Simulation summary

Formula & Space group & Case & Functional & Result \\
\hline
Au2In & I4/mcm & - & HSE12s & average DOS within approximately ±0.2 eV of the Fermi level 0.241 states/eV per atom \\
Al₂Zn₄Sc₃ & C2/m, monoclinic & (010) slab, 6.5 Å thick & r2SCAN & average DOS within approximately ±0.2 eV of the Fermi level 0.737 states/eV per atom \\
HfZr2Ag & P4/mmm & (110) surface, 4.4 Å film & r2SCAN+D3(BJ)-ATM & average DOS within approximately ±0.2 eV of the Fermi level 1.105 states/eV per atom \\
LaAu2Zn2 & I4/mmm & (100) surface, 8.2 Å film & WC & average DOS within approximately ±0.2 eV of the Fermi level 0.583 states/eV per atom \\
Nb8In & I4/mmm & (100) surface, 14.7 Å film & PBEsol & average DOS within approximately ±0.2 eV of the Fermi level 1.132 states/eV per atom \\
elemental gallium-III & I4/mmm, tetragonal & (110) slab, 9.9 Å thick & PBEsol & average DOS within approximately ±0.2 eV of the Fermi level 0.442 states/eV per atom \\
SnAlS₂ & I4/mcm, tetragonal & (100) slab, 15.6 Å thick & r2SCAN & average DOS within approximately ±0.2 eV of the Fermi level 0.145 states/eV per atom \\
LaYAsSb & R3m & - & HSE06 & average DOS within approximately ±0.2 eV of the Fermi level 0.082 states/eV per atom \\
Pt₂SnTaSe₈ & Pm, monoclinic & sheet, 2 ML & r2SCAN+D3(BJ) & average DOS within approximately ±0.2 eV of the Fermi level 0.291 states/eV per atom \\
Ca6Zn5Sn & Immm & (100) surface, 7.7 Å film & HSE06 & average DOS within approximately ±0.2 eV of the Fermi level 0.596 states/eV per atom \\
MgEr2 & I4/mmm & - & r2SCAN & average DOS within approximately ±0.2 eV of the Fermi level 2.663 states/eV per atom; mean carrier speed at the Fermi energy 1.019 10⁵ m/s; spin polarization near the Fermi level -64.13 %; highest spin moment of any atom 2.983 μB \\
Al₅Cu₂Ni₂Ru & P4/mmm, tetragonal & (110) slab, 6.3 Å thick & HSE06 & average DOS within approximately ±0.2 eV of the Fermi level 0.360 states/eV per atom \\